DFT results

LAK with a full core hole on r2SCAN geometries gives an O atom (of a hydroxyl; neighbours Ga at 1.88 Å (which has 5 O), In at 2.59 Å (6 O); H at 0.968 Å; 0.97 Å from the defect) at interstitial H (charge +1; as a hydroxyl; nearest metals Ga at 2.4 Å, Zn at 2.6 Å, In at 3.0 Å, Ga at 3.1 Å and Zn at 3.3 Å) in amorphous In-Ga-Zn oxide (In:Ga:Zn = 1:3:2) (1 eV broadening, energy scale calibrated to ZnO's measured peak) (remark: not checked against measurements; a learned potential made the glass) a maximum cross-section σ_max of the 1st of 3 O K-edge absorption peaks of 1.33 Mb, an O K-edge XANES peak height (absolute cross section, 2nd of 3 peaks) of 0.83 Mb and an O K-edge XANES intensity at the top of peak 3 of 3 (as a cross section) of 0.40 Mb.
r2SCAN with half a core hole predicts that an O atom (neighbours Ga at 1.82 Å (which has 4 O), Ga at 1.84 Å (4 O), In at 2.24 Å (6 O); 1.98 Å from the defect) at an O vacancy (charge +2; the missing O was bonded to 1 In and 2 Ga; nearest metals Ga at 2.2 Å, Ga at 2.3 Å, In at 2.5 Å, Ga at 2.8 Å and Ga at 3.6 Å) in a-InGaO (In:Ga = 1:1) (1 eV broadening applied, energy calibrant: measured ZnO peak) (remark: not checked against measurements; a learned potential made the glass) has a maximum cross-section σ_max of the 1st of 2 O K-edge absorption peaks of 1.63 Mb and an O K-edge XANES peak height (absolute cross section, 2nd of 2 peaks) of 0.48 Mb.
r2SCAN with a full core hole predicts that an O atom (neighbours Ga at 1.83 Å (which has 4 O), Ga at 1.85 Å (4 O), In at 2.53 Å (6 O); 2.79 Å from the defect) at an O vacancy (charge +2; the missing O was bonded to 1 In and 3 Ga; nearest metals Ga at 1.8 Å, Ga at 2.3 Å, In at 2.8 Å, Ga at 3.2 Å and Ga at 3.5 Å) in a-InGaO (In:Ga = 1:2) (1 eV broadening applied, energy calibrant: measured ZnO peak) (remark: not checked against measurements; a learned potential made the glass) has a maximum cross-section σ_max of the 1st of 2 O K-edge absorption peaks of 1.03 Mb and an O K-edge XANES peak height (absolute cross section, 2nd of 2 peaks) of 0.95 Mb.
LAK with a full core hole on r2SCAN geometries predicts that an O atom (neighbours Ga at 1.91 Å (which has 5 O), In at 2.07 Å (5 O), In at 2.17 Å (5 O); 2.17 Å from the defect) at an O vacancy (charge 0; the missing O was bonded to 3 In and 1 Ga; nearest metals In at 1.8 Å, In at 2.0 Å, Ga at 2.1 Å, In at 2.7 Å and Ga at 3.7 Å) in a-InGaO (In:Ga = 3:1) (1 eV broadening applied, energy calibrant: measured ZnO peak) (remark: not checked against measurements; a learned potential made the glass; it may ionize in a larger cell) has a maximum cross-section σ_max of the 1st of 3 O K-edge absorption peaks of 0.80 Mb, an O K-edge XANES peak height (absolute cross section, 2nd of 3 peaks) of 0.76 Mb and an O K-edge XANES intensity at the top of peak 3 of 3 (as a cross section) of 0.69 Mb.
LAK with a full core hole on r2SCAN geometries gives an O atom (neighbours Ga at 1.82 Å (which has 4 O), Zn at 1.89 Å (4 O), Zn at 1.96 Å (4 O)) in a-GaZnO (Ga:Zn = 1:1) (pristine, quenched model 4, 1 eV broadening, energies calibrated against the measured ZnO peak) (remark: not checked against measurements; a learned potential made the glass) a maximum cross-section σ_max of the 1st of 4 O K-edge absorption peaks of 0.98 Mb, an O K-edge XANES peak height (absolute cross section, 2nd of 4 peaks) of 0.95 Mb, an O K-edge XANES intensity at the top of peak 3 of 4 (as a cross section) of 0.39 Mb and a peak absorption cross section σ_peak at the oxygen K edge (4th peak out of 4) of 0.45 Mb.
LAK with a full core hole on r2SCAN geometries gives an O atom (of a hydroxyl; neighbours Zn at 2.08 Å (which has 5 O), In at 2.16 Å (6 O); H at 0.976 Å; 0.98 Å from the defect) at interstitial H (charge +1; as a hydroxyl; nearest metals In at 2.4 Å, In at 2.4 Å, Ga at 2.4 Å, Zn at 2.6 Å and Zn at 3.2 Å) in amorphous phase of In-Ga-Zn-O with 3:1:2 cation stoichiometry (1 eV broadening applied, energy calibrant: measured ZnO peak) (remark: not checked against measurements; a learned potential made the glass) a maximum cross-section σ_max of the 1st of 3 O K-edge absorption peaks of 1.41 Mb, an O K-edge XANES peak height (absolute cross section, 2nd of 3 peaks) of 0.78 Mb and an O K-edge XANES intensity at the top of peak 3 of 3 (as a cross section) of 0.56 Mb.
r2SCAN with a full core hole predicts that an O atom (of a hydroxyl; neighbours Ga at 1.89 Å (which has 4 O), In at 2.35 Å (6 O), Zn at 2.38 Å (5 O); H at 0.970 Å; 0.97 Å from the defect) at interstitial H (charge +1; as a hydroxyl; nearest metals Ga at 2.4 Å, In at 2.7 Å, Ga at 3.0 Å, Zn at 3.1 Å and Ga at 3.4 Å) in amorphous In-Ga-Zn oxide (In:Ga:Zn = 1:4:1) (1 eV broadening, energy scale calibrated to ZnO's measured peak) (remark: not checked against measurements; a learned potential made the glass) has a maximum cross-section σ_max of the 1st of 2 O K-edge absorption peaks of 1.53 Mb and an O K-edge XANES peak height (absolute cross section, 2nd of 2 peaks) of 0.79 Mb.
r2SCAN with half a core hole predicts that an O atom (of a hydroxyl; neighbours Ga at 1.93 Å (which has 4 O), Zn at 2.00 Å (4 O), Ga at 2.29 Å (5 O); H at 0.968 Å; 0.97 Å from the defect) at interstitial H (charge +1; as a hydroxyl; nearest metals Ga at 2.5 Å, Zn at 2.5 Å, Ga at 2.7 Å, Ga at 3.4 Å and In at 3.4 Å) in a-InGaZnO4 (cooling rate 270 K/ps) (1 eV broadening applied, energy calibrant: measured ZnO peak) (remark: not checked against measurements; a learned potential made the glass) has a maximum cross-section σ_max of the 1st of 3 O K-edge absorption peaks of 1.51 Mb, an O K-edge XANES peak height (absolute cross section, 2nd of 3 peaks) of 0.94 Mb and an O K-edge XANES intensity at the top of peak 3 of 3 (as a cross section) of 0.49 Mb.
r2SCAN with half a core hole predicts that an O atom (neighbours In at 2.11 Å (which has 5 O), In at 2.13 Å (6 O), In at 2.30 Å (5 O), In at 2.38 Å (6 O); 1.7 Å from the defect) at an O vacancy (charge +2; the missing O was bonded to 3 In; nearest metals In at 2.0 Å, In at 2.3 Å, In at 2.7 Å, In at 3.2 Å and In at 3.3 Å) in a-InZnO (In:Zn = 5:1) (1 eV broadening applied, energy calibrant: measured ZnO peak) (remark: not checked against measurements; a learned potential made the glass) has a maximum cross-section σ_max of the 1st of 3 O K-edge absorption peaks of 1.36 Mb, an O K-edge XANES peak height (absolute cross section, 2nd of 3 peaks) of 0.81 Mb and an O K-edge XANES intensity at the top of peak 3 of 3 (as a cross section) of 0.73 Mb.
r2SCAN with half a core hole predicts that an O atom (neighbours Zn at 1.96 Å (which has 5 O), Zn at 1.98 Å (5 O), Ga at 2.00 Å (4 O), Zn at 2.02 Å (4 O)) in a-GaZnO (Ga:Zn = 2:1) (pristine, quenched model 2, 1 eV broadening, energies calibrated against the measured ZnO peak) (remark: not checked against measurements; a learned potential made the glass) has a maximum cross-section σ_max of the 1st of 3 O K-edge absorption peaks of 0.95 Mb, an O K-edge XANES peak height (absolute cross section, 2nd of 3 peaks) of 1.03 Mb and an O K-edge XANES intensity at the top of peak 3 of 3 (as a cross section) of 0.47 Mb.
LAK with a full core hole on r2SCAN geometries predicts that an O atom (neighbours Ga at 1.84 Å (which has 4 O), Ga at 1.89 Å (4 O), Zn at 2.01 Å (5 O)) in amorphous phase of In-Ga-Zn-O with 1:3:6 cation stoichiometry (pristine, quenched model 5, 1 eV broadening, energies calibrated against the measured ZnO peak) (remark: not checked against measurements; a learned potential made the glass) has a maximum cross-section σ_max of the 1st of 3 O K-edge absorption peaks of 0.92 Mb, an O K-edge XANES peak height (absolute cross section, 2nd of 3 peaks) of 1.10 Mb and an O K-edge XANES intensity at the top of peak 3 of 3 (as a cross section) of 0.47 Mb.
r2SCAN with half a core hole predicts that an O atom (neighbours Ga at 1.97 Å (which has 5 O), Zn at 1.97 Å (4 O), Zn at 1.99 Å (4 O), Zn at 2.08 Å (5 O)) in a-GaZnO (Ga:Zn = 1:2) (pristine, quenched model 3, 1 eV broadening, energies calibrated against the measured ZnO peak) (remark: not checked against measurements; a learned potential made the glass) has a maximum cross-section σ_max of the 1st of 4 O K-edge absorption peaks of 1.34 Mb, an O K-edge XANES peak height (absolute cross section, 2nd of 4 peaks) of 1.20 Mb, an O K-edge XANES intensity at the top of peak 3 of 4 (as a cross section) of 0.53 Mb and a peak absorption cross section σ_peak at the oxygen K edge (4th peak out of 4) of 0.52 Mb.